{"compound": "As-substituted Ti(0001) (one host atom replaced in the top layer)", "method": "rev-vdW-DF2", "remark": "magnetic, but relaxed without spin", "height of As relative to the top atomic plane of the clean surface [Å]": 0.22, "As displacement from the ideal lattice site [Å]": 0.22, "As–Ti nearest-neighbour distance [Å]": 2.85, "QTAIM charge of As [e]": -1.46, "maximum host-atom displacement [Å]": 0.09}